clean (1̄11) surface of monoclinic HfO₂, one impact of a neutral 25 eV Kr atom, along the normal, aimed 0.1 Å from the highest Hf atom, closest distance of the line 1.69 Å to O at the top and 0.10 Å to Hf 0.9 Å below the top, with the slab at 0 K by r²SCAN molecular dynamics (remark: not checked against measurements; one trajectory, not a mean) → final polar angle of the scattered Kr atom relative to the surface normal 16 deg, angle between the incident and final velocities of the scattered Kr 164 deg